With DFT-HSE06, we obtain for interstitial O near the interface of SiO2 on the polar faces of 4H-SiC (2.2 Å into the 4H-SiC from interface 2, the C face, (000-1), of 4H-SiC against SiO2, bonded to 3 Si at charge +2, bonded to 1 C + 2 Si at charge -2) (remark: one site in one model; involves a charge that breaks a bond of the interface's own) a net spin moment, q = -1 of 1 μ_B, a distance from the O atom to its nearest bonded neighbor, C, in the -1 charge state of 1.399 Å, a Q(O) from IAO analysis, charge state -1 of -0.69 e and a largest atomic Hirshfeld spin population, on C, charge state -1 of 0.58 μ_B.